{"formula": "amorphous HfO2 with 6.7 OH per nm²", "case": "reaction O-[C3H9Si]* + HfCpCl3 → O-Hf(C5H5)Cl2* + [C3H9Si]Cl (HfCpCl3 = trichloro(cyclopentadienyl)hafnium) at a full inhibitor layer of (dimethylamino)trimethylsilane (bound by SiMe3(NMe2) + H* → SiC3H9* + C2H7N; 2.5 per nm²), less one molecule per cell,, 1.19 nm² cell", "xc": "r²SCAN+rVV10", "remark": "one patch of a glass that a learned potential made", "Bader charge of the reacting O atom at the transition state [e]": -1.38, "Bader charge of the reacting Si atom at the transition state [e]": 2.87, "Bader charge of the reacting Hf atom at the transition state [e]": 2.40, "Bader charge of the reacting Cl atom at the transition state [e]": -0.70}
{"formula": "a-Al₂O₃ with a surface OH coverage of 7.2 per nm²", "case": "reaction O-H* + HfCpCl3 → O-Hf(C5H5)Cl2* + HCl (HfCpCl3 = trichloro(cyclopentadienyl)hafnium), in-plane cell area 1.11 nm²", "xc": "r²SCAN+rVV10", "remark": "one patch of a glass that a learned potential made; other bonds change too; the slab has a lower form", "Bader charge of the reacting O atom at the transition state [e]": -1.40, "Bader charge of the reacting H atom at the transition state [e]": 0.50, "Bader charge of the reacting Hf atom at the transition state [e]": 2.42, "Bader charge of the reacting Cl atom at the transition state [e]": -0.62}
{"formula": "methylated amorphous SiO₂ with 2.8 Si-CH₃/nm² and 1.4 OH/nm² (model of SiOCH)", "case": "reaction O-H* + BuCHCH2 → O-(BuCHCH2·H)* (BuCHCH2 = 1-hexene), in-plane cell area 1.45 nm²", "xc": "r²SCAN+rVV10", "remark": "one patch of a glass that a learned potential made; the slab may have a lower form", "Bader charge of the reacting O atom at the transition state [e]": -1.49, "Bader charge of the reacting H atom at the transition state [e]": 0.34}